First-principles data

| Compound | Symmetry | System | Theory | Absorption edge at α = 10 μm⁻¹ [eV] | Reflectivity at 589 nm [%] | Real part of the complex refractive index at 589 nm | Extinction coefficient at 589 nm | Real part of the complex refractive index at 193 nm | Extinction coefficient at 193 nm |
|---|---|---|---|---|---|---|---|---|---|
| Sr3MoO6 | C2/m | - | GW (G0W0 from r²SCAN) | 4.473 | 12.69 | 2.107 | 0.000 | 1.567 | 0.729 |
| Ca$_5$Bi$_2$O$_2$ | P4/mmm, No. 123 | - | evGW0@r²SCAN | 2.723 | 23.48 | 2.880 | 0.008 | 1.546 | 2.351 |
| BaLu$_2$PdO$_5$ | P4/mbm, No. 127 | - | HSE06 | 4.865 | 13.29 | 2.147 | 0.000 | 2.528 | 0.875 |
| Ga$_2$AlN$_2$P | Imm2, No. 44 | biaxially strained by +1% in the (010) plane, cell otherwise fixed | PBEsol | 2.849 | 26.20 | 3.084 | 0.188 | 2.413 | 2.252 |